(110)-oriented RhAl₄Ge surface (I4₁/amd), slab thickness = 8.4 Å by PBEsol => surface energy per unit area 1.3 J m⁻²
orthorhombic copper germanate (Pmma), Pb dopant on a Ge site (PbGe), substitution level 1/8 by LDA (remark: not the ground state) => total magnetization of the cell 0.000 μ_B, max. atomic spin moment m_s 0.000 μ_B
Cu₁₁Sb₃ (Pm), neutral Sb vacancy (VSb) (site 1 of 3), cell size N_atoms = 28 by HSE06 => average DOS within approximately ±0.4 eV of the Fermi level 0.210 states/eV per atom
(110)-oriented ZrAgAl surface (I4mm), slab thickness = 10.7 Å by optPBE-vdW => average DOS within approximately ±0.2 eV of the Fermi level 0.658 states/eV per atom
(101̄0)-oriented MgLaPd surface (P6̄2m), slab thickness = 19.8 Å by r2SCAN => work function 2.7 eV
NaBiZr₂O₆ (R3), Pb dopant on a Bi site (PbBi), substitution level 1/4 by r²SCAN+rVV10 => total magnetization of the cell 1 μ_B, max. atomic spin moment m_s 0.178 μ_B
Au2CuIn (I4/mmm) by PBEsol => lowest zone-center optical phonon frequency (negative if imaginary) 67.33 cm⁻¹
fluorite neptunium dioxide, Ta dopant on a Np site (TaNp), substitution level 1/8 by TM => total magnetization of the cell 22 μ_B, max. atomic spin moment m_s 3.264 μ_B
PtNi2CuAl4 (P4mm), (110) surface, 8.2 Å film by HSE06 => work function 4.8 eV
Cs2PbCl2Br2 (I4/mmm), (100) surface, 8.4 Å film by HSE06 => mean nearest-neighbour distance 3.085 Å, slab thickness d between the centres of the outermost atoms 5.748 Å, minimum interatomic distance 2.758 Å
B1 hafnium carbide, Br dopant on a C site (BrC), substitution level 1/16 by GAM => substitutional energy 2.7 eV
RbLi₂YCl₆ (R3̄), neutral Y vacancy (VY), cell size N_atoms = 40 by r²SCAN+D3(BJ)-ATM => total magnetization of the cell 3 μ_B, max. atomic spin moment m_s 0.418 μ_B
Pd₃Pt₂NiGe₃ (Pm), Zn dopant on a Pt site (ZnPt) (4-fold site), substitution level 1/8 by MACE-MPA-0 (machine-learned potential) => substitutional energy 0.9 eV
(100)-oriented BaSrZr₂O₆ surface (I4̄2m), slab thickness = 11.6 Å by TPSS => electron affinity (EA) 2.1 eV
(100)-oriented YSc₂N₃ surface (P4/nmm), slab thickness = 9.8 Å by MACE-MPA-0 (machine-learned potential) => surface energy per unit area 2.0 J m⁻²
CsMnTe₂ (P1̄), neutral Li at an interstitial site (Liᵢ), cell size N_atoms = 32 by HSE06 (remark: doubtful) => total magnetization of the cell 0.000 μ_B, max. atomic spin moment m_s 4.314 μ_B
In₅AlN₅As (P1), neutral In vacancy (VIn) (site 3 of 5), cell size N_atoms = 24 by LDA (remark: doubtful: a missing or small moment may come from starting with too little spin, or none) => average DOS within approximately ±0.4 eV of the Fermi level 0.326 states/eV per atom
Ba₃LaAu₄ (P4/mmm) by r2SCAN => cell length a 3.921 Å, length of lattice vector c 15.86 Å
(010)-oriented Ag₂HgGeSeTe₃ surface (Cm), slab thickness = 13.3 Å by PBEsol => calculated band gap E_g 0.4 eV
IrCuIn4 (Fmmm), neutral In-on-Ir antisite, 24-atom cell by r2SCAN => average DOS within approximately ±0.4 eV of the Fermi level 0.429 states/eV per atom
Ti2PtAl3 (P63/mmc) by MACE-MPA-0 (machine-learned potential) => lowest zone-center optical phonon frequency (negative if imaginary) 60.18 cm⁻¹
ZrNb₂MoN₄ (P3m1), neutral N vacancy (VN) (next to 3 Mo and 3 Nb), cell size N_atoms = 32 by PBEsol => average DOS within approximately ±0.4 eV of the Fermi level 0.425 states/eV per atom
(110)-oriented Sc₅Ag₄In surface (P4/mmm), slab thickness = 4.8 Å by r²SCAN+SOC => work function 3.7 eV
(110)-oriented Hf₃Zr₂C₂N₃ surface (I4mm), slab thickness = 4.6 Å by r2SCAN => surface energy per unit area 1.8 J m⁻²
(010)-oriented NaLiZnSe₂ surface (C2/m), slab thickness = 4.0 Å by r²SCAN+rVV10+SOC (remark: doubtful: it includes the strain energy of another functional's geometry) => surface energy per unit area 0.5 J m⁻²
NaLiZnO2 (P3m1), Cu substituting for Zn, 1 in 9 by AK13 => total magnetization of the cell 1 μ_B, max. atomic spin moment m_s 0.596 μ_B
Nb₃Au₂ (I4/mmm), W dopant on a Nb site (WNb) (next to 2 Au and 12 Nb), 6.67% W doping by r2SCAN => average DOS within approximately ±0.4 eV of the Fermi level 0.597 states/eV per atom
Ir₃Cu (P4/mmm) by LAK => average DOS within approximately ±0.4 eV of the Fermi level 0.807 states/eV per atom
(100)-oriented Sr₂In₂O₅ surface (C2/m), slab thickness = 19.2 Å by r2SCAN => E_vac − E_VBM 4.1 eV
cubic perovskite BaNbO₃, Mn dopant on a Nb site (MnNb), 12.5% Mn doping by HSE06 => max. atomic spin moment m_s 4.409 μ_B
La₃Cu (Imm2) by PBEsol => average DOS within approximately ±0.2 eV of the Fermi level 1.097 states/eV per atom, avg. Fermi velocity v_F 2.582 10⁵ m/s, Voigt–Reuss–Hill shear modulus 16.02 GPa, aggregate Young's modulus Y (VRH) 41.95 GPa, VRH Poisson's ratio 0.309, v_L (polycrystal) 2.863 km/s
Nb₂TiSe₆, As dopant on a Se site (AsSe) (next to 1 Nb and 2 Ti) in a sheet, substitution level 1/18 by r2SCAN => work function 5.1 eV